CrNi2Rh in F222, No. 22, +1.2% equibiaxial strain in (001); r²SCAN (remark: doubtful); magnetic moment: 0.0 Bohr magnetons per atom
Hf2N4VZr in Pmmm, No. 47, P = 12 GPa; HISS; magnetic moment: 0.3 Bohr magnetons per atom